First-principles data

La2Al2Se (R-3m, rhombohedral), (11-20) facet, 8.7 Å thick layer / PBEsol / work function 3.50 eV
RuCu8Al3 (P3m1, trigonal) / PBEsol / density of states within about 0.4 eV of the Fermi level 0.371 states/eV per atom
MgLa2GeO6 (R-3), C substituting for O, 16.7% C / DD-RSH-CAM (remark: doubtful) / calculated widest gap near the Fermi level 2.013 eV
manganese aluminum (Pm-3m, cubic) / r2SCAN / volume 13.9 Å³/atom
Ir5GaAl4 (P4/mmm, tetragonal), neutral V_Ir (site 1 of 3), 40-atom supercell, referenced to the pure elements / r2SCAN+D3(BJ)-ATM / formation energy 1.56 eV
CrWN2 (Cm, monoclinic) / PBEsol / lattice constant a 4.910 Å / lattice constant b 2.875 Å / lattice constant c 5.508 Å
In6Ga2Bi (C2/m), (010) surface, 9.4 Å film / PBEsol / work function 4.01 eV
FeRhPdZn (F-43m, cubic), neutral V_Zn, supercell of 32 atoms / PBEsol+DMFT / largest lasting moment of a d shell in the paramagnet 2.925 μB / largest instantaneous moment of a d shell 3.046 μB
TiPd (P21/m), (010) surface, 6.8 Å film / r2SCAN / density of states within about 0.2 eV of the Fermi level 1.516 states/eV per atom
Mg2SeTe (I-42d, tetragonal), (110) facet, 8.8 Å thick layer / optB86b-vdW / electron affinity 3.52 eV
CaTaNO2 (I4/mcm, tetragonal), (100) facet, 10.9 Å thick layer / HSE06 / ionization potential 5.72 eV
CaW2B6 (Immm, orthorhombic), neutral Ca_W, 27-atom supercell, referenced to the pure elements / r2SCAN (remark: doubtful) / formation energy 3.77 eV
Sr2Ir3CuGe4 (C222, orthorhombic), Si_Ge (site 1 of 3), 1 in every 12 substituted / vdW-DF-cx / density of states within about 0.4 eV of the Fermi level 0.569 states/eV per atom
Ti3MoSi4 (Cmc2_1, orthorhombic), Ge_Si (site 3 of 3), 12.5% Ge doping / TPSS / density of states within about 0.4 eV of the Fermi level 0.586 states/eV per atom
Ir3Cu4Al3 (P-1, triclinic), Zn_Cu (next to 4 Al, 4 Cu and 3 Ir), 1 in every 12 substituted / r2SCAN / density of states within about 0.4 eV of the Fermi level 0.439 states/eV per atom
BaCuCoF6 (C2) / PBEsol / bulk modulus 61 GPa
Co2PtTe4 (Fd-3m, cubic) / HSE06 / density of states within about 0.4 eV of the Fermi level 0.305 states/eV per atom
LiLuC2O6 (R-3), Y substituting for Lu, 1 in 4 / HSE06 / calculated widest gap near the Fermi level 6.537 eV / calculated gap between filled and empty levels 6.537 eV
InAlN2 (Cm, monoclinic), neutral V_In (site 3 of 3), supercell of 32 atoms / r2SCAN / mean outward shift of the defect site's first shell of neighbours 0.108 Å / largest shift of a host atom 0.156 Å
TaW3S7Te (P3m1), Se substituting for S (site 3 of 7), 1 in 28 / rVV10 / density of states within about 0.4 eV of the Fermi level 0.233 states/eV per atom
Ba2TaN3 (C2/c, monoclinic), C_N (site 1 of 4), 1 in every 12 substituted / HSE06 / lattice constant a 6.230 Å / lattice constant b 11.83 Å / lattice constant c 13.35 Å / mean distance from the doped site to its 2 nearest neighbours 2.067 Å / change in volume per atom 1.386 %
HfAs (R3m, rhombohedral) / WC / density of states within about 0.4 eV of the Fermi level 0.297 states/eV per atom
Mo8AlCdGe2C4 (Imm2) / SOGGA11 / density of states within about 0.4 eV of the Fermi level 0.553 states/eV per atom
Pd3Au2Cu3 (Pmmm), Pt substituting for Pd (site 2 of 3), 1 in 12 / HSE06 / substitution energy 0.18 eV